{"compound": "Cd4ZnSe2Te3", "space_group": "Imm2, no. 44", "system": "(010) surface plane, 4.4 Å film", "method": "r²SCAN+SOC", "remark": "doubtful: it includes the strain energy of another functional's geometry", "γ_surf [J/m²]": 0.26}
{"compound": "Fe2Ge", "space_group": "I4/mmm, no. 139", "system": "(100) surface plane, 7.6 Å film", "method": "MACE-MPA-0 (machine-learned potential)", "γ_surf [J/m²]": 1.75}
{"compound": "MgAgBi", "space_group": "P4/nmm, no. 129", "system": "(001) surface plane, 20.6 Å film", "method": "LDA", "remark": "doubtful: it includes the strain energy of another functional's geometry", "γ_surf [J/m²]": 0.44}
{"compound": "Co3NiCu3", "space_group": "Imm2, no. 44", "system": "(010) surface plane, 7.0 Å film", "method": "EAM (force field)", "γ_surf [J/m²]": 1.81}